Simulation summary

Task: estimate the r2SCAN+rVV10 result for Na2TiO3 in Imm2.
Answer: ΔE$_f$ -2.67 eV atom⁻¹
In the lab, Na2TiO3 (A) shows a formation enthalpy of -1576.1 kJ/mol (298 K).

Task: estimate the r²SCAN result for NaSr4SnSi2 in I4/mcm.
Answer: mass density 3.40 g/cc, energy relative to the most stable decomposition products 20 meV per atom and cohesive energy per atom 3.14 eV atom⁻¹

Q: What does r2SCAN+rVV10 give for NaYTe$_2$ in I4$_1$/amd?
A: The mass density is 4.98 g/cc, the energy relative to the most stable decomposition products is 41 meV per atom and the cohesive energy per atom is 4.16 eV atom⁻¹.

Task: estimate the r2SCAN+rVV10 result for Zn4N2ICl in Pmn21.
Answer: ΔE$_f$ -0.51 eV atom⁻¹

Q: What does r2SCAN+U give for BaCoIO6 in P312?
A: The average volume per atom is 14.3 Å^3/atom.

Q: What does r2SCAN+U give for CeV$_2$O$_7$ in Cmc2$_1$?
A: The average volume per atom is 12.0 Å^3/atom.

Task: estimate the the Bethe-Salpeter equation (on r2SCAN's bands, from HSE06's gap) result for Cs2PdI4 in P4/mmm (gap: HSE06).
Answer: first bright exciton energy (based on the HSE06 gap) 1.73 eV

Q: What does r²SCAN give for Sr$_2$FeTiO$_6$ in R$\bar{3}$m?
A: The mass density is 5.33 g/cc, the energy relative to the most stable decomposition products is 29 meV per atom and the cohesive energy per atom is 5.84 eV atom⁻¹.

Task: estimate the GGA-PBE result for CaV$_2$B$_6$ in P6/mmm.
Answer: average volume per atom 9.0 Å^3/atom

Q: What does r2SCAN+rVV10 give for potassium tritelluride in Pnma?
A: The calculated band-gap energy is 0.82 eV.

Q: What does r2SCAN+rVV10 give for Gd$_2$NCl$_2$ in P3m1 (remark: the magnetic order is undecided)?
A: The maximum local magnetic moment is 7.15 μ_B, the J$_s$ is 1.64 T, the magnitude of the spin polarization at the Fermi level is 68 % and the magnetic energy difference ΔE = E$_{other}$ − E$_{FM}$ (lowest-energy other order) is 0.1 meV per magnetic atom.

Task: estimate the r2SCAN+D4 result for (Cl$_2$)$_2$·H$_2$O in Fdd2.
Answer: net spin moment 0.00 μB per atom